Calculated properties

We ran r²SCAN on Ni$_{4}$GaGe$_{3}$ (P2$_{1}$/m, monoclinic) and found that its bulk modulus is 149 GPa. When Li$_{2}$PbHgTe$_{4}$ (I$\bar{4}$2m, tetragonal) is calculated with HSE06, the calculated VBM–CBM gap is 0.6 eV. We ran r²SCAN on WFe$_{39}$Co$_{2}$Si$_{12}$As$_{4}$ (Cmm2, orthorhombic) (remark: the magnetic order is undecided) and found that its maximum on-site magnetic moment is 2.90 μ_B, its magnetization is 1.50 T, its modulus of the electron spin polarization P(E$_{F}$) is 33 % and its energy of the lowest non-ferromagnetic order relative to the ferromagnetic state is 0.0 meV per magnetic atom. When the Li$_{2}$HfO$_{3}$ (131) surface (C2/c, monoclinic) is calculated with r²SCAN, the surface energy σ is 1.1 J/m^2. When Ruddlesden-Popper Ba$_{2}$SnO$_{4}$ (I4/mmm, tetragonal) is calculated with the study of doping limits (r2SCAN, against HSE06's band edges), the E$_{F}$ − E$_{V}$ at the p-type doping limit is 0.81 eV and the n-type doping limit (E$_{CBM}$ − E$_{F}$) is 0.05 eV. We ran r²SCAN on Ba$_{5}$LaZn$_{2}$Ta$_{4}$O$_{18}$ (P3, trigonal) and found that its ΔH$_{f}$ is -3.1 eV per atom. When the MoCoGe (210) surface (F$\bar{4}$3m, cubic) is calculated with r²SCAN, the surface energy σ is 1.9 J/m^2. When Cu$_{2}$HgGeSe$_{2}$S$_{2}$ (C2, monoclinic) is calculated with HSE06, the calculated E$_{g}$ (direct) is 0.75 eV and the calculated SOC-corrected band gap is 0.73 eV. We ran PBEsol on Ba$_{3}$YIn$_{2}$O$_{4}$ (P2$_{1}$/m, monoclinic) and found that its cell volume per atom is 22 Å³ per atom. We ran r²SCAN on the (211) surface of Ta4FeSiB2 (I4/mcm) and found that its surface energy σ is 3.1 J/m^2. We ran evGW0 on MgAlF$_{5}$ (C2/c, monoclinic) and found that its calculated VBM–CBM gap is 13.1 eV. We ran r²SCAN on the HfTi$_{2}$N (100) surface (Cmmm, orthorhombic) (slab: large) and found that its meta-GGA (r2SCAN) adsorption energy for *Cl is -3.00 eV, its E$_{ads}$ of OH (r2SCAN) is -2.71 eV and its difference in adsorption energy (Cl minus OH) at the r2SCAN level is -0.29 eV. We ran PBEsol on the SrTi$_{2}$N$_{3}$ (011) surface (Immm, orthorhombic) and found that its surface energy σ is 1.4 J/m^2. When KLaTa2O7 (P4122) is calculated with PBEsol, the density is 7.19 g cm⁻³ and the formation energy with respect to competing phases is 50 meV per atom. We ran r²SCAN on Ti32CuC12N16 (R32) (no spin) and found that its cell volume per atom is 10 Å³ per atom. We ran PBEsol, at the ground state's structure on CaYAlO$_{4}$ (Pnma, orthorhombic) and found that its estimated depth of the Ce³⁺ 5d level below the conduction band edge is 0.02 eV. When the CsYZn$_{2}$Te$_{4}$ (01$\bar{1}$2) surface (P$\bar{3}$m1, trigonal) is calculated with r2SCAN+rVV10, the semi-local DFT ionization potential (IP) is 4.34 eV and the electron affinity (semilocal DFT) is 3.12 eV. When the La$_{8}$PtTa$_{6}$MoO$_{32}$ (1$\bar{1}$0) surface (P1, triclinic) is calculated with r²SCAN, the surface energy σ is 1.2 J/m^2. We ran r²SCAN on the Ni$_{2}$Al$_{2}$Si (01$\bar{1}$1) surface (P$\bar{3}$m1, trigonal) and found that its r2SCAN energy change on adsorption of H$_{2}$ without dissociation is -0.15 eV. We ran r²SCAN on the MgGeV$_{2}$O$_{8}$ (112) surface (C2/m, monoclinic) and found that its ionization potential is 8.1 eV. When BeSi$_{30}$N$_{40}$ (Pm, monoclinic) is calculated with r²SCAN, the bulk modulus is 246 GPa. We ran r²SCAN on the Pb$_{3}$ZrTi$_{2}$O$_{9}$ (001) surface (Pmm2, orthorhombic) and found that its surface energy σ is 0.7 J/m^2. When the NaNi$_{2}$CoO$_{4}$ (021) surface (Cmmm, orthorhombic) is calculated with r²SCAN, the r2SCAN energy change on adsorption of H$_{2}$ without dissociation is -0.10 eV. We ran r²SCAN on Nb4ZnIn2C2 (R3m) and found that its density is 7.89 g cm⁻³, its formation energy with respect to competing phases is 95 meV per atom, its cohesive energy per atom is 5.62 eV per atom and its density of states at the Fermi energy is 0.51 per eV per atom.